First-principles data

| crystal | system | functional | remark | base-10 logarithm of the uptake rate on Ru(0001) relative to HfO₂ at 150 °C | base-10 logarithm of the uptake rate on Ru(0001) relative to HfO₂ at 250 °C | base-10 logarithm of the uptake rate on Ru(0001) relative to HfO₂ at 350 °C |
|---|---|---|---|---|---|---|
| bare Ru(0001) as against amorphous HfO₂ with 6.7 × 10¹⁴ OH/cm² | initial uptake of HfCl4 after the inhibitor diethyl disulfide (100 Pa; a layer with a one-molecule gap in each cell wherever it stays), precursor gas at 10 Pa | transition-state theory on r2SCAN+rVV10 (no better than guessing on published processes) | this method missed its lab check on sticking probabilities; first steps on ideal surfaces, not a film's selectivity; one patch of a glass that a learned potential made; this approach missed its lab check on selectivity; uptake on HfO2 may be too high; uptake on Ru(0001) is rough | 0.0 | 0.0 | 0.0 |